Computed values

Cd₂Mg₂S₃Se [Pmm2], at 1 GPa by optPBE-vdW -> cell volume per atom 25.1 Å³ per atom
PtGa [P63/mmc], on the lattice of PtSn by DFT (PBEsol) -> density of states within about 0.2 eV of the Fermi energy 0.336 states/eV per atom, mean Fermi speed 7.838 10⁵ m/s, intraband plasma frequency ω_p (isotropic average) 5.954 eV, free-carrier plasma energy in the ab plane 6.500 eV, Drude ħω_p (c-axis component) 4.674 eV, (ρλ)_avg over directions 13.13 10⁻¹⁶ Ω m²
ZrNi₆Al [P4/mmm], +1.5% biaxial strain in the (110) plane by HSE06 hybrid DFT -> calculated band gap 0.00 eV
GaAl₄N₅ [I4/m] by DFT (PBEsol) -> m_h* (harmonic average over directions) 0.584 m0, Hill-averaged shear modulus G_H 207.2 GPa, VRH Young's modulus 490.0 GPa, second-order elastic constant C11 483.1 GPa, second-order elastic constant C12 114.9 GPa
AuGaSSe [Cm] by HSE06+D3(BJ) -> calculated band gap 0.00 eV
MoSi [P4/nmm] by r2SCAN meta-GGA -> density of states within about 0.2 eV of the Fermi energy 0.328 states/eV per atom, Hill-averaged shear modulus G_H 158.3 GPa, VRH Young's modulus 387.2 GPa, second-order elastic constant C11 361.3 GPa, second-order elastic constant C12 148.8 GPa, second-order elastic constant C13 163.3 GPa
SrCdSSe [R3m] by r2SCAN meta-GGA -> average electron effective mass 0.19 m0
Ti₆FeRuRh₄ [I4/mmm] by DFT-LDA (remark: doubtful: it includes the strain energy of another functional's geometry) -> alloy formation enthalpy from the P4/mmm parent compounds Ti₃FeRh₂ and Ti₃RuRh₂ 4.483 meV/atom
Li₂MgZnAs₂ [P4̄m2], 1 + 1 superlattice by r2SCAN meta-GGA -> cell volume per atom 18.3 Å³ per atom
Au2Ga2GeO6 [C2/m], at 9 GPa by HSE06 hybrid DFT -> min. optical phonon freq. at Γ (imag. as negative) 91.40 1/cm
Sn₄PbGeSi₂ [Cm], +1.5% biaxial strain in the (001) plane by r2SCAN meta-GGA -> cell volume per atom 30.5 Å³ per atom
PtAg₅ [P6̄2m] by TM -> ΔH_f 0.01 eV/atom